Formula, Space group, System, Functional, Result
Cs2H4Mg, I4/mmm, "uniaxial [100] strain of +1.6%, laterally clamped", AM05, "energy relative to the unstrained cell 0.577 meV/atom; uniaxial stress, positive in tension 0.567 GPa"
AgAuMgY, I4/mmm, -, LDA, volume 19.3 Å³/atom
Ag2GaLa2Si, P3m1, -, r2SCAN+SOC, density of states within about 0.2 eV of the Fermi level 0.754 states/eV per atom
Al2InSb3, I-4m2, -, r²SCAN, density 4.720 g/cm³; mean distance to the nearest neighbour 2.708 Å; lattice constant a 4.458 Å; lattice constant c 18.91 Å; mean distance from the Sb site to its 4 nearest neighbours 2.731 Å